Computed values

Formula & Space group & Case & Method & Remark & Highest zone-center phonon [cm-1] \\
\hline
LaIrGa3 & I4mm & - & r2SCAN meta-GGA & without LO-TO splitting & 227 \\
Ta2MoN3 (tantalum molybdenum nitride) & #155 & uniaxial [0001] strain of +2%, laterally clamped & HISS & without LO-TO splitting & 604 \\
AcBr2I & #63 & +1% uniaxial deformation along [010] & r2SCAN meta-GGA & without LO-TO splitting & 145 \\
Sr2CuO3 (strontium copper oxide) & #71 & (001) in-plane biaxial strain of +2.4%, no out-of-plane cell relaxation & SevenNet-0 (machine-learned potential) & without LO-TO splitting & 454 \\
HfZrSnS6 (hafnium zirconium tin sulfide) & #8 & (001) in-plane biaxial strain of +2%, no out-of-plane cell relaxation & PET-MAD-S 1.6+D3(BJ) (machine-learned potential) & without LO-TO splitting & 331 \\
Zr2Au3Ag & P4mm & - & DFT (PBEsol) & without LO-TO splitting & 205 \\
ZnSiPSb & #9 & - & DFT (PBEsol) & without LO-TO splitting & 458 \\
CdGa4Sb4Se & R3m & - & r2SCAN meta-GGA & without LO-TO splitting & 242 \\
In2GaAlP4 (indium gallium aluminum phosphide) & #115 & - & PET-OMat-S+D3(BJ) (machine-learned potential) & without LO-TO splitting & 428 \\
Ba2AgCu & R3m & -2% biaxial strain in the (11-20) plane & MACE-MPA-0 (machine-learned potential) & without LO-TO splitting & 129 \\
Al2CO & #166 & (11-20) in-plane biaxial strain of +3%, no out-of-plane cell relaxation & r2SCAN meta-GGA & without LO-TO splitting & 725 \\
CdHgZn6Se8 & P3m1 & - & Stillinger-Weber (force field) & without LO-TO splitting & 331 \\
Sr-Mg-Ag-In compound SrMgAg2In2 & #164 & strained +3% in shear between [1-100] and [0001] & DFT (PBEsol) & without LO-TO splitting & 194 \\
Ti-Ta-Pd compound Ti4TaPd3 & #123 & - & DFT (PBEsol) & without LO-TO splitting & 249 \\
SrScAlTeSe3 & #39 & - & PET-OMAD-S (machine-learned potential) & without LO-TO splitting & 377 \\
Cd5HgSe4Te2 & #156 & uniaxial [11-20] strain of +4.5%, laterally clamped & r2SCAN meta-GGA & without LO-TO splitting & 182 \\